Calculated properties

Q: What does MS2 give for Zr4P (Pm-3m)?
A: The density of states within about 0.2 eV of the Fermi energy is 1.142 states/eV per atom.

Q: What does TPSS give for hexagonal Mg2CoSn (P63/mmc) (under biaxial strain of -0.5% in the (0001) plane)?
A: The density of states within about 0.2 eV of the Fermi energy is 0.542 states/eV per atom.